Simulation summary

Formula & Space group & Case & Method & Ionization potential (IP) [eV] \\
\hline
(11-20)-oriented CaZnPH surface & P63mc & film thickness 7.9 Å & BLYP & 3.79 \\